Task: estimate the PBEsol result for rhombohedral CsRb$_2$Au$_3$P$_2$ (R$\bar{3}$m, #166).
Answer: bulk modulus 24 GPa

Q: What does r2SCAN give for RbIn2TlSe4 (P-6m2)?
A: The mean electron mass is 0.31 m_e.

Task: estimate the HSE06 result for trigonal Mg$_3$N$_2$ (P$\bar{3}$m1, #164).
Answer: volume 11.4 Å³/atom

Task: estimate the r2SCAN result for orthorhombic NbRh$_2$ (Cmcm, #63) (lattice parameters set to WRh$_2$ values).
Answer: density of states within about 0.2 eV of the Fermi level 0.854 states/eV per atom